DFT results

We ran r2SCAN meta-GGA on BaIn2Sn2 (I4/mmm, no. 139) and found that its mean net atomic charge of Ba from Bader analysis is 1.32 e, its mean net atomic charge of In from Bader analysis is -0.15 e and its mean net atomic charge of Sn from Bader analysis is -0.50 e.

When IrMnO4 (I41md, no. 109) is calculated with r2SCAN+U, the shear elastic modulus is 92.8 GPa, the modulus of elasticity in tension is 238 GPa, the lateral contraction ratio ν is 0.28, the density ρ is 8.49 g cm⁻³, the bulk modulus (K) is 183 GPa and the AU is 3.0.

When IrAl5 (I4/mcm) is calculated with r2SCAN meta-GGA, the N(EF) including spin-orbit coupling is 0.26 per eV per atom and the atomisation energy per atom including spin-orbit effects is 4.54 eV per atom.

We ran r2SCAN+rVV10 on SrTa3Se6 (P63/mcm) and found that its EFG Vzz (Sr) is -6.32 ×10²¹ V/m², its EFG asymmetry parameter η at the Sr site is 0.00, its magnitude of e²qQ/h at the Sr site is 46.6 MHz, its maximum strontium nuclear quadrupole resonance (NQR) frequency is 7.77 MHz, its EFG Vzz (Se) is -3.36 ×10²¹ V/m² and its EFG asymmetry parameter η at the Se site is 0.48.